Within DFT-PBEsol, CuIn2SnO6 [P-6m2, hexagonal] is found to have a theoretical band gap of 0.00 eV.